Calculated properties

HSE gives tetragonal AgCu2TaSe4 [P-42m] a calculated band gap of 2.19 eV.